Simulation summary

ωB97X-D3(BJ) gives gaseous LaI2⁻ (singlet, anion of: lanthanum diiodide) a r(La-I) (center to ligand) of 2.946 angstrom and a bond angle ∠(I–La–I) of 157 °.